Computed values

formula	space group	system	theory	remark	valence band maximum below the vacuum level [eV]	observed
ordered In0.4Ga0.6As(11-20) slab	R3m, No. 160	t_film = 8.2 Å	GGA-PBE	-	4.94	-
In3PSb2	Imm2	(010) surface, 13.4 Å film	GGA-PBEsol	-	4.57	-
sinoite (Si2N2O)	-	(010) surface plane, t_film = 11.0 Å	DFT-LDA	-	6.86	-
ordered Ge0.5Si0.5O2(100) slab	Cmmm, No. 65	t_film = 12.1 Å	GGA-PBE	-	8.02	-
beta-Si3N4	P63/m	(0001) surface, 4.4 Å film	PBE+D3(BJ)	-	6.02	-
GaAl2P2As	P3m1	(11-20) surface, 7.8 Å film	GGA-PBE	-	5.32	-
rock-salt LiH(001) slab	-	t_film = 16.1 Å	GGA-PBE	-	4.10	-
zinc-blende AlN(110) slab	-	t_film = 9.3 Å	DFT-LDA	-	5.88	AlN (P63mc): ionisation energy = 9.5 eV (air-exposed epitaxial film, unchanged after sputter and anneal, synchrotron ARUPS)
ordered Sc0.5Ga0.5N(001) slab	Fd-3m, No. 227	t_film = 8.7 Å	GGA-PBEsol	-	4.28	-
zinc-blende AlAs(110) slab	F-43m, No. 216	t_film = 10.0 Å	GGA-PBE	-	5.22	AlAs (F-43m): ionisation energy = 6 eV
GeSb2SeTe3	R3m, No. 160	sheet, 1-layer	r2SCAN meta-GGA	doubtful	4.49	-
Al5GaN6	-	(10-10) film, ~9 Å thick ({11-20} of the parent hexagonal lattice)	DFT-LDA	-	6.14	-
diamond cubic Si	Fd-3m	(110) surface, 17.4 Å film, hydrogen-capped	GGA-PBE	-	4.65	-
SnGeSb4Te8	C2/m	sheet, 2 layers	rev-vdW-DF2	-	4.81	-
Li2MgZrO4(100) slab	I-4m2, No. 119	t_film = 6.3 Å	HSE06 hybrid DFT	-	6.03	-
IrSbTe	Pca21	(100) surface, 16.0 Å film	GGA-PBEsol	-	4.85	-
ordered AlSe0.5S0.5(100) slab	Pmn2_1, No. 31	t_film = 9.4 Å	r2SCAN meta-GGA	-	5.39	-
zinc-blende SiC(110) slab	-	6.2 Å thick hydrogen-passivated film	HSE06@PBE	-	5.77	-
Cd2HgSTe2(010) slab	Imm2, No. 44	t_film = 4.5 Å	PBE0@PBE	-	6.07	-
SiO2(100) slab	P2_1, No. 4	t_film = 4.3 Å	GGA-PBEsol	-	8.38	SiO2 (amorphous): ionisation energy = 9.4 eV
ordered Hf0.25Zr0.75Se2	P-3m1, No. 164	sheet, 2-layer slab	rev-vdW-DF2	-	5.71	-
CdZnCl4	-	sheet	HSE03	-	8.70	-
HgTeWO6	P-421m	(100) surface, 10.6 Å film	GGA-PBE	-	7.52	-
wurtzite BN(11-20) slab	-	t_film = 5.1 Å	GGA-PBE	-	6.56	-